| Crystal | Space group | Case | Functional | Remark | Result |
|---|---|---|---|---|---|
| Mn8B3C | P422 | - | DFT-LDA | doubtful: it includes the strain energy of another functional's geometry | ΔH_mix relative to Mn2B (I4/mcm) and Mn2C (I4/mcm) -49.43 meV/atom |
| Cd5SSe3Te | Imm2 | - | Stillinger-Weber (force field) | - | bulk modulus K 52 GPa |
| Ba-Au-Ga compound BaAu3Ga | I4mm | - | GGA-PBEsol | - | in-plane ρ_0 × λ (⊥ c) 14.74 10⁻¹⁶ Ω m²; (ρλ)_c 22.19 10⁻¹⁶ Ω m²; Poisson's ratio ν_H in the Hill approximation 0.442; polycrystalline longitudinal sound velocity 2.789 km s⁻¹; speed of sound (shear waves, polycrystal) 0.899 km s⁻¹; Θ_D (elastic) 107.6 K |
| Ba2H3Br | P-3m1 | +1.5% shear strain between [11-20] and [1-100] | r²SCAN | - | min. optical phonon freq. at Γ (imag. as negative) 68.94 1/cm; mean clamped-ion dielectric constant 3.933; direction-averaged n(0) 1.983 |
| Ta-Mo-Zn compound TaMoZn4 | F-43m | - | GGA-PBEsol | - | ρ(300 K) 34.7 micro-ohm cm |
| sodium magnesium mercury fluoride Na2MgHgF6 | R3 | - | GGA-PBEsol | doubtful | m_h* (harmonic average over directions) 4.736 mₑ |
| Mn-Pd compound MnPd5 | Cmmm | - | GGA-PBEsol | - | magnetization M 0.81 μB/atom |
| In2Ga3SbAs4 | R3m | - | SG4 | - | V/N 25.9 A^3/atom |
| TiYPO | P4/nmm | - | SevenNet-l3i5 (machine-learned potential) | - | V/N 17.4 A^3/atom |
| WPd3 | I4/mmm | - | r²SCAN | - | DOS near E_F (about ±0.2 eV) 0.617 states/eV per atom; average band velocity magnitude at E_F 4.182 10⁵ m/s |
| WHfS2Te2 | P-6m2 | - | vdW-DF2 | - | c44 5.25 GPa; Poisson's ratio ν_H in the Hill approximation 0.285 |
| InSr2NaI5Br | P1 | - | HSE | - | theoretical VBM–CBM gap 4.01 eV |
| scandium silver aluminum germanide Sc3AgAl3Ge2 | P-62m | - | GGA-PBEsol | - | c33 169.8 GPa; c44 73.18 GPa; Poisson's ratio ν_H in the Hill approximation 0.263; polycrystalline longitudinal sound velocity 5.900 km s⁻¹; speed of sound (shear waves, polycrystal) 3.344 km s⁻¹; Θ_D (elastic) 425.4 K |
| SrBa2H3O3Br3 | R3 | - | HSE | - | theoretical VBM–CBM gap 5.52 eV |
| W-Co-Pt compound WCoPt | Imm2 | - | HISS | - | DOS near E_F (about ±0.2 eV) 0.415 states/eV per atom; average band velocity magnitude at E_F 7.103 10⁵ m/s |
| MnCu2SiSe2Te2 | Fmm2 | - | r²SCAN | - | formation energy from the elements -0.36 eV/atom |
| strontium scandium niobium oxide Sr2ScNbO6 | Fm-3m | - | r²SCAN | - | m_e* 0.62 mₑ |
| Ti2BTe | R-3m | - | PET-OMat-S (machine-learned potential) | - | V/N 16.4 A^3/atom |
| TaTiSi | P-62m | on the lattice of ZrTiSi | BLYP | - | DOS near E_F (about ±0.2 eV) 0.976 states/eV per atom |
| Al4GaAs4Sb | I-4m2 | - | LAK | - | formation energy from the elements -0.47 eV/atom |
| Sr2BiI | R-3m | - | vdW-DF-cx | doubtful: it includes the strain energy of another functional's geometry | formation energy from the elements -1.53 eV/atom |
| SnZn2Te2Se2 | P2 | at 4 GPa | DFT-LDA | - | V/N 24.8 A^3/atom |
| calcium titanium sulfide CaTi2S5 | C2 | - | r²SCAN | - | volumetric mass density 2.845 g/cc; avg. NN distance r_NN 2.354 angstrom; unit-cell parameter a 20.16 angstrom; cell length b 4.809 angstrom; unit cell dimension c 10.90 angstrom; conventional-cell β 101.0 degrees |
| SnGeO2 | P21 | - | HSE | - | theoretical VBM–CBM gap 2.68 eV |